At the SevenNet-l3i5+D3(BJ) (machine-learned potential) level, monoclinic Li3Au3HF5 [Cm] (remark: doubtful: the cell and its end members may not have kept one structure) shows a ΔE_mix vs. R-3m LiAuH2 and R-3m LiAuF2 of -52.66 meV atom⁻¹.